r2SCAN ΔSCF gives a Zn atom (with a share of the trapped electrons; neighbours O at 1.99, 1.99 and 2.17 Å; nearest metal Ga at 2.43 Å; 4.09 Å from the defect) at interstitial H (charge -1; as a hydroxyl; nearest metals In at 2.5 Å, Ga at 2.6 Å, Ga at 2.7 Å, In at 2.8 Å and Ga at 2.9 Å) in InGaZnO₄ in the amorphous state (remark: not checked against measurements; a learned potential made the glass; metals trap two of the electrons, and in HSE06 such forms are almost never as stable as charge +1; without the cell's charged background, about 0.2 eV higher per unit of positive charge) a core-level Zn 2p binding-energy shift (relative to its element's mean in the defect-free film) of 0.11 eV.